Within r²SCAN+rVV10, a loss peak (mostly the Si-H stretch of SiH bonded to three Si) in the infrared difference spectrum (after less before, reacting groups only, field normal to the surface, 20 cm-1 line width) of the step Si-H* + Hf(NEtMe)4 → Si-Hf(NEtMe)3* + HNEtMe on Si(111) with each topmost Si atom capped by a single H (1.2 nm² cell) (remark: the product may have lower forms) is found to have a harmonic frequency of 2149 cm-1.

Within r²SCAN+rVV10, the band of the rock of CH3 bonded to C (mixed with the wag of CH2 bonded to C and Si; one mode per cell) at the reacting site after the step O-H* + Si(nPr)(OMe)3 → O-Si(nPr)(OMe)2* + MeOH on SiO2(101) (α-cristobalite, 4.9 single silanols/nm²) (1.6 nm² cell) (remark: such values missed their lab check in r2SCAN+rVV10; the product may have lower forms) is found to have a harmonic frequency of 1039 cm-1.